{"formula": "Zn4SeS3", "sg": "P-43m", "case": "Gd on Zn's site, an ordered alloy", "xc": "HSE", "nearest-neighbour Gd–S distance, charge state +1 [angstrom]": 2.60, "displacement of Gd from the lattice site in charge state +1 [angstrom]": 0.08}